First-principles data

orthorhombic Ti2PbSnO6 (space group Pmm2)
functional: PBEsol
magnetic moment: 0.06 Bohr magnetons per atom